DFT results

* Cs<sub>2</sub>S<sub>2</sub>O<sub>5</sub> (space group P1, #1): PBEsol bulk modulus 14 GPa
* ordered W<sub>0.75</sub>Mo<sub>0.25</sub>Se<sub>0.5</sub>Te<sub>1.5</sub> (space group P3m1, #156): HSE06 calculated smallest direct gap 0.601 eV
* Ag-Cu compound Ag<sub>5</sub>Cu (space group Pmmm, #47): HSE06 density of states within about 0.2 eV of the Fermi level 0.206 states/eV per atom
* Ba-Au-In compound Ba<sub>2</sub>AuIn<sub>3</sub> (space group Cm, #8): PET-MAD-S 1.6 (machine-learned potential) volume 30.7 Å³ per atom
* SrRuZn (space group P-6m2): r2SCAN (remark: doubtful) Drude plasma energy (mean over directions) 3.569 eV, Drude plasma energy (in the basal plane) 3.555 eV
* Cd2HgZnS4 (space group R3m), +3% uniaxial strain along [1-100]: r2SCAN calculated band gap 0.91 eV
* AlGa<sub>3</sub>N<sub>3</sub>As (space group R3m, #160): SCAN (remark: doubtful: the gap is so narrow that the bands may be crossed or inverted) calculated band gap 0.08 eV
* ordered PtCdS<sub>0.5</sub>Se<sub>1.5</sub> (space group R3m, #160): TASK density of states within about 0.2 eV of the Fermi level 0.305 states/eV per atom